Compound & Symmetry & System & Theory & Remark & Result \\
\hline
3C-gallium(III) phosphide & - & vacancy-vacancy pair (v_Ga–v_P), charge -1, spin 1/2, about Cs symmetry & DD-PBE0 on HSE06 geometries & this charge is never the stable one & net spin on all the Ga atoms 0.73 electrons; net spin on all the P atoms 0.27 electrons \\
InGaZnO4 (indium gallium zinc oxide) & P2/m, #10 & H-O pair (H_i–O_i), Ga and Zn ordered in rows, charge 0, spin 1/2, about C1 symmetry & PBEsol on HSE06 geometries & this charge is never the stable one & net spin on all the Ga atoms 0.00 electrons; net spin on all the H atoms 0.01 electrons; net spin on all the In atoms 0.00 electrons; net spin on all the O atoms 0.95 electrons; net spin on all the Zn atoms 0.04 electrons \\
α-gallium(III) nitride & - & Ga vacancy defect, charge -1, spin 1, about Cs symmetry & PBEsol on HSE06 geometries & - & net spin on all the Ga atoms 0.01 electrons; net spin on all the N atoms 1.99 electrons \\
β-gallia & - & Mg-vacancy pair (Mg_Ga–v_O), charge 0, spin 1/2, on the O site with 3 Ga at a mean 1.91 Å and the Ga site with 6 O at a mean 2.00 Å, about C1 symmetry & HSE06 hybrid DFT & this charge is never the stable one & net spin on all the Ga atoms 0.60 electrons; net spin on all the Mg atoms 0.06 electrons; net spin on all the O atoms 0.34 electrons \\